Calculated properties

compound & system & theory & remark & common logarithm of the surface mass-transport product δD (cm³/s) for diffusion along [0-11] in stoichiometric material at 100 °C & common logarithm of the surface mass-transport product δD (cm³/s) for diffusion along [0-11] in stoichiometric material at 300 °C & common logarithm of the surface mass-transport product δD (cm³/s) for diffusion along [0-11] in stoichiometric material at 400 °C \\
\hline
the Ni adatom on Si-terminated fluorite NiSi2(311) & ideal cut, lowest-energy termination & RPBE + transition-state theory with r2SCAN vibrations & the same calculation in r2SCAN missed its lab check on pure metals' adatoms; its lowest form is Ni on Si's site plus Si adatom; which defect holds an off-stoichiometry is unsure; a lower path may exist; a lower form of the defect may exist; this ideal face wouldn't be stable in equilibrium & -26.5 & -20.8 & -19.3 \\